At the HSE06 level, P42/nmc-phase ZrO$_{2}$ with 6.25% La and 3.12% Ge cation substitution, compensated by vacancies on 1.56% of the O sites (zero pressure, one Zr$_{29}$La$_{2}$GeO$_{63}$ SQS) (remark: not checked against measurements; the tetragonal cell is distorted, and is tetragonal only on average) shows a shortest pseudocubic lattice parameter of 5.114 Å, a middle pseudocubic lattice parameter of 5.125 Å and a largest of the three pseudocubic cell lengths of 5.205 Å.
At the PBEsol on HSE06 geometries level, the Al–vacancy pair in Si-I (charge -2, spin 1/2, about C2h symmetry, nucleus: Si with 4 Si at 2.36 to 2.39 Å, 4.02 Å from the atom with the most spin, mean of 4 alike) (remark: the isotropic part lacks core polarization) shows a ²⁹Si Fermi contact term of -5.13 MHz and a ²⁹Si anisotropic hyperfine parameter b (with A∥ = a + 2b) of -1.12 MHz.
At the HSE06 on r²SCAN geometries level, an O atom (neighbours Ga at 1.88 Å (which has 5 O), Ga at 1.94 Å (5 O), Ga at 2.00 Å (4 O), Ga at 2.22 Å (5 O); 2.22 Å from the defect) at an O vacancy (charge +1; the missing O was bonded to 3 Ga; nearest metals Ga at 1.7 Å, Ga at 1.9 Å, Ga at 2.4 Å, Ga at 3.3 Å and Ga at 3.6 Å) in amorphous Ga$_{2}$O$_{3}$ (remark: not checked against measurements; a learned potential made the glass; this form is never the stable one in HSE06) shows a ¹⁷O isotropic hyperfine coupling constant of -86.0 MHz, a ¹⁷O HFC tensor principal value of least magnitude of -76.0 MHz, an oxygen-17 principal hyperfine parameter A of intermediate magnitude of -76.0 MHz and a principal value of A(¹⁷O) with the largest magnitude of -105 MHz.
At the r²SCAN-D4/SMD//B3LYP-D4 with 12 explicit outer waters level, H$_{2}$O uptake by the [Ge(OH)$_{5}$]⁻ anion in aqueous solution yielding the [Ge(OH)$_{6}$]²⁻ dianion and H⁺ (remark: the same calculation in ωB97M-V/SMD missed its lab check; the method's mean absolute error on like measurements is 2.6 log units) shows a pKa (25 °C) of 8.9.
At the a collision-limit estimate on ωB97M(2)//PBE0-D3(BJ) level, the gas-phase reaction SrH2 → SrH + H (remark: not checked against measurements) shows an upper bound on log10(k∞/s⁻¹) at 200 °C of -9.6, an upper bound on log10(k∞/s⁻¹) at 300 °C of -5.2 and an upper bound on log10(k∞/s⁻¹) at 400 °C of -2.1.
According to HSE06, a nitrogen–silicon divacancy in β-Si$_{3}$N$_{4}$ (space group P6$_{3}$/m) (charge 0, spin 1/2, on the N site with 3 Si at a mean 1.73 Å, about Cs symmetry, nucleus: Si with 4 N at 1.63 to 1.77 Å, 4.28 Å from the atom with the most spin, mean of 2 alike) (remark: the isotropic part lacks core polarization) has a ²⁹Si Fermi contact term of 1.66 MHz and a ²⁹Si anisotropic hyperfine parameter b (with A∥ = a + 2b) of -0.42 MHz.
At the harmonic transition-state theory on r²SCAN+rVV10//rev-vdW-DF2 level, Al(Me-amd)I2(ads) → AlI$_{2}$(ads) + Me-amd(ads) on NiAl(110) (Al/Ni-terminated) (Me-amd: N,N'-dimethylacetamidinate) (remark: the same calculation in rev-vdW-DF2 missed its lab check on barriers) shows a lg(k$_{fwd}$/s⁻¹) at 200 °C of 8.9, a lg(k$_{fwd}$/s⁻¹) at 300 °C of 9.5, a lg(k$_{fwd}$/s⁻¹) at 400 °C of 10.0, a log₁₀(k_−1/s⁻¹), reverse step, per site with θ = 1 for each reacting adsorbate, T = 300 °C of 11.2 and a log10 of the reaction probability per incident gas molecule at 300 °C of 0.0.
According to B2GP-PLYP-D3(BJ)//ωB97X-D3(BJ), gaseous TaHF4 (name: tetrafluorohydridotantalum) (remark: not checked against measurements) has a vertical ionization potential of 12.76 eV, an adiabatic IP (cation undergoes rearrangement) of 10.15 eV, an EA_v of 0.33 eV, an adiabatic EA of 1.11 eV and an anion VDE of 2.11 eV.
At the transition-state theory on r²SCAN+rVV10 level, the reaction AlMe3 → AlMe2* + Me* (AlMe3 = trimethylaluminium) at a full inhibitor layer of (dimethylamino)trimethylsilane (bound by SiMe3(NMe2) + H* → SiC3H9* + C2H7N; 2.7 per nm²), less one molecule per cell, on amorphous Al2O3 with 7.2 OH per nm² (1.11 nm² cell, gas at 10 Pa) (remark: not checked against measurements; from a constrained structure, not a true saddle; one patch of a glass that a learned potential made; the slab has a lower form; with estimated vibrations) shows a lg(A/s⁻¹) for the forward reaction of the adsorbed reactant, T = 250 °C of 12.2 and a log10 of the rate constant from the adsorbed state in s⁻¹ at 250 °C of -7.9.
At the ωB97M-V/SMD//B3LYP-D4 with 12 explicit outer waters level, the aqueous equilibrium [Cu(C3H4N2)(OH)] + C3H3N2⁻ ⇌ [Cu(C3H3N2)2]⁻ + H2O (ligand, in any protonation state: imidazole) (remark: this method missed its lab check; the method's mean absolute error on like measurements is 1.8 log units) shows a log10 of the complex formation constant at 25 °C of 4.4 and a standard Gibbs free energy of reaction at 25 °C of -25.3 kJ mol⁻¹.
At the RPBE level, the Mo adatom on Mo/Si-terminated A15 Mo3Si(211) (most stable bulk-truncated termination) (remark: the same calculation in r2SCAN missed its lab check on pure metals' adatoms; this ideal face wouldn't be stable in equilibrium) shows a barrier height for migration along the [01$\bar{1}$] direction of 1.59 eV, a sum of formation and migration energies for diffusion along [01$\bar{1}$], stoichiometric composition at 300 °C of 2.37 eV, a migration energy E$_{m}$ for motion across [01$\bar{1}$] of 1.28 eV, a total activation energy of diffusion (E$_{form}$ + E$_{mig}$), direction perpendicular to [01$\bar{1}$], stoichiometric crystal at 300 °C of 2.06 eV and a barrier height for diffusion across [01$\bar{1}$] (lowest metastable state on the path taken as zero) of 0.73 eV.
At the r2SCAN level, an O atom (bonded to 1 Ga and 3 Zn; 3.24 Å from the defect) at an O vacancy (charge +2; the missing O was bonded to 1 In and 3 Zn; nearest metals Zn at 2.2 Å, In at 2.4 Å, Zn at 2.8 Å, Ga at 3.0 Å and Zn at 3.0 Å) in amorphous 1:3:6 indium-gallium-zinc oxide (remark: not checked against measurements; a learned potential made the glass; without the cell's charged background, about 0.2 eV higher per unit of positive charge; with the core hole its sign may differ) shows an initial-state contribution to the O 1s binding energy shift from the average over O atoms in the defect-free film of 0.86 eV and an initial-state O 1s core-level shift (CLS) from the same atom's binding energy in the pristine structure of 0.30 eV.
According to ωB97X-D3(BJ), gaseous SiCl3(NH3) (name: amminetrichlorosilicon) has a Hirshfeld partial charge on silicon of 0.24 e, a lowest Hirshfeld partial charge on any Cl atom of -0.16 e, a max. Hirshfeld charge on one Cl atom of -0.15 e, a stockholder (Hirshfeld) charge on the ammine group of 0.22 e, an integrated spin density on the Si atom (Hirshfeld partitioning) of 0.60 and a lowest Hirshfeld spin population on a single Cl atom of 0.06.
At the r²SCAN+rVV10 level, a surface Ta atom (bonded to 5 N, and to F of the adsorbate; 0.5 Å below the adsorbate-free surface's top heavy atom; one of 2 alike) beside reacted NF3 (split into N (on Ta) and 3 × F (on Ta)) on bare cubic TaN(100), distorted (coverage 0.65 per nm²) (remark: the thin slab distorts; the surface is metastable, as it has a lower form; other products may be lower) shows a minimum Ta–N bond length of 2.10 Å, a largest bond length d(Ta–N) of 2.29 Å and a surface–adsorbate Ta–F bond length of 1.91 Å.
According to RPBE on rescaled r²SCAN geometries, a free-standing 0.23 nm thick (112) film of Al3Ti (space group I4/mmm) (D022 structure, 1 atomic layer, 300 K, current along [1-10]) (remark: not checked against measurements) has a width-normalized ballistic conductance at ΔE$_{F}$ = -0.2 eV of 3.13 G₀/nm, a width-normalized ballistic conductance at ΔE$_{F}$ = -0.1 eV of 2.66 G₀/nm, a width-normalized ballistic conductance at ΔE$_{F}$ = +0.1 eV of 2.80 G₀/nm and a width-normalized ballistic conductance at ΔE$_{F}$ = +0.2 eV of 2.96 G₀/nm.
According to HSEsol, Zn on Ge's site in rutile GeO2 (space group P42/mnm) (in its lowest form at each charge) (remark: the supercell may bias an open shell's anisotropy; not checked against measurements) has a lowest principal value of the defect elastic dipole, q = -1, Fermi energy at the valence-band maximum (expansion positive) of 5.0 eV, a P$_{2}$ (principal elastic dipole components ordered P$_{1}$ ≤ P$_{2}$ ≤ P$_{3}$, positive = expansive), q = -1, E$_{F}$ = E$_{VBM}$ of 6.2 eV and a largest principal value of the elastic dipole tensor in charge state -1 with the Fermi level at the VBM (positive for lattice expansion) of 13.0 eV.